DFT results

Calculations on hexagonal 2H-MoTe$_{2}$ (P63/mmc) with Te sites 2.08% occupied by I (5.4×10²⁰ dopants/cm³) (bulk layered crystal, periodic array of neutral dopants, at the undoped r2SCAN+rVV10 lattice, no spin-orbit coupling) with TASK on r²SCAN+rVV10 geometries (remark: not checked against measurements) yield an E$_{c}$(K) − E$_{CBM}$ in the undoped host of 0.027 eV, an undoped-host depth of the valence-band extremum at K below the valence-band edge of 0.038 eV and a change on doping of the energy by which the K valence valley sits below E$_{V}$ of -0.004 eV.
Calculations on hexagonal 2H-MoS$_{2}$ (P63/mmc) with Mo sites 4.17% occupied by W (7.7×10²⁰ dopants/cm³) (bulk layered crystal, periodic array of neutral dopants, at the undoped r2SCAN+rVV10 lattice, no spin-orbit coupling) with LAK on r²SCAN+rVV10 geometries (remark: not checked against measurements) yield an E$_{c}$(K) − E$_{CBM}$ in the undoped host of 0.039 eV and a change in the K-point conduction valley energy measured from the band edge due to doping of 0.011 eV.